First-principles data

Compound, Case, Method, Remark, Result
N-decorated O vacancy near the interface of amorphous SiO2 on amorphous InGaZnO4 (interface model 2), 5.7 Å into the amorphous SiO2 from interface 1, HISS, one site in one model; shallow levels aren't counted, stable charge state at the VBM of amorphous InGaZnO4 1 e; q at EF = E_CBM of amorphous InGaZnO4 -1 e
TiBr3 adsorbed on N/Ti-terminated TiN(100), -, optB88-vdW//rev-vdW-DF2, the same calculation in rev-vdW-DF2 missed its lab check, "ΔE_ads (negative for stable adsorption) -3.46 eV; energy of formation from Ti(s), HBr(g) and H2(g) -6.44 eV"